(0001) face of beta-Si$_{3}$N$_{4}$ carrying 6.0 NH$_{2}$ sites and 6.0 NH sites per nm², band of the antisymmetric N-H stretch of weakly hydrogen-bonded NH2 bonded to Si (3 modes per cell) at the reacting site before the step N-H* + RuCp2 → N-Ru(C5H5)* + CpH, cell area 1.5 nm²
functional: r²SCAN+rVV10
mean bond length ⟨r⟩ of the stretching bonds: 1.011 Å
Cartesian spring constant between the bonded atoms along the internuclear axis: 41.8 eV/Å²
d$_{HB}$(H···N): 2.24 Å

hydroxylated monoclinic HfO$_{2}$(001) (bridging OH density 7.6 nm⁻²), band of the antisymmetric Hf-O stretch of OH bonded to two Hf (3 modes per cell) at the reacting site after the step O-H* + HfCl4 → O-HfCl3* + HCl, cell area 1.1 nm²
functional: PBEsol
remark: the product may have lower forms
mean bond length ⟨r⟩ of the stretching bonds: 2.118 Å

a-InGaZnO$_{4}$ surface at a coverage of 6.9 OH/nm², band of the Ga-O stretch of O bonded to Ga, In and Zn (mixed with the Zn-O stretch of O bonded to two Ga and two Zn; one mode per cell) at the reacting site before the step O-H* + O-ZnEt* → (O)2Zn* + C2H6 (earlier: ZnEt2 binds at O-H and loses Et as C2H6), cell area 1.2 nm²
functional: PBEsol
remark: one small patch, and a learned potential made the glass
mean bond length ⟨r⟩ of the stretching bonds: 1.902 Å

α-cristobalite SiO2(101) with 4.9 single silanols per nm², band of the symmetric Mo-Cl stretch of Cl bonded to Mo (one mode per cell) at the reacting site before the step O-MoCl4* + H2S → O-MoCl3(SH)* + HCl (earlier: MoCl5 binds at O-H and loses Cl as HCl), 1.6 nm² cell
functional: rev-vdW-DF2
mean bond length ⟨r⟩ of the stretching bonds: 2.263 Å

Ru(0001) (clean), band of the symmetric Ru-N stretch of NH2 bonded to two Ru (2 modes per cell) at the reacting site after the step N2H4 → NH2* + NH2* (N2H4 dissociates at its N-N bond), cell area 1.0 nm²
functional: PBEsol
remark: the product may have lower forms
mean bond length ⟨r⟩ of the stretching bonds: 2.094 Å

Ir(111) (clean), band of the C-O stretch of CO bonded to Co and Ir (one mode per cell) at the reacting site after the step CoCp(CO)2 → Co(C5H5)(CO)* + CO*, cell area 1.0 nm²
functional: rev-vdW-DF2
remark: the product may have lower forms
mean bond length ⟨r⟩ of the stretching bonds: 1.186 Å

hydroxylated (0001) surface of α-Al$_{2}$O$_{3}$ at a bridging OH coverage of 15.3 nm⁻², band of the O-H stretch of OH bonded to two Al (the lower in wavenumber of 2 such; one mode per cell) at the reacting site before the step Ru(chd)(CO)3 → Ru(chd)(CO)2* + CO (chd = 1,3-cyclohexadiene), cell area 1.4 nm²
functional: rev-vdW-DF2
mean bond length ⟨r⟩ of the stretching bonds: 0.972 Å

otherwise H-covered Si(110), band of the Ge-H stretch of GeH bonded to Ge and two Si (one mode per cell) at the reacting site after the step AsH3(g) → AsH2* + H* (at two bonded surface atoms (bare Ge and bare Ge)), 1.3 nm² cell
functional: PBEsol
remark: the product may have lower forms
mean bond length ⟨r⟩ of the stretching bonds: 1.550 Å

bare InAs(110) surface, band of the Mo-Cl stretch of Cl bonded to Mo (one mode per cell) at the reacting site after the step MoO2Cl2 → MoO2Cl* + Cl*, cell area 1.6 nm²
functional: r²SCAN+rVV10
remark: the product may have lower forms
mean bond length ⟨r⟩ of the stretching bonds: 2.239 Å
Cartesian spring constant between the bonded atoms along the internuclear axis: 17.2 eV/Å²

bare Co(0001), band of the Mo-Cl stretch of Cl bonded to Co and Mo (mixed with the symmetric Co-O stretch of O bonded to two Co and Mo; 2 modes per cell) at the reacting site after the step MoO2Cl2 → MoOCl2* + O*, 0.8 nm² cell
functional: r²SCAN+rVV10
remark: the product may have lower forms
mean bond length ⟨r⟩ of the stretching bonds: 2.348 Å
Cartesian spring constant between the bonded atoms along the internuclear axis: 8.4 eV/Å²
contrib. of named motion to band: 44 %

p(2×2) buckled-dimer reconstruction of clean Ge(100), band of the Mo-Ge stretch of Ge bonded to three Ge and Mo (mixed with the motion of the slab's own bonds; one mode per cell) at the reacting site after the step MoO2Cl* → MoO2* + Cl* (earlier: MoO2Cl2 dissociates at its bond to Cl), cell area 1.3 nm²
functional: r²SCAN+rVV10
remark: the product may have lower forms
mean bond length ⟨r⟩ of the stretching bonds: 2.431 Å
Cartesian spring constant between the bonded atoms along the internuclear axis: 11.2 eV/Å²
contrib. of named motion to band: 56 %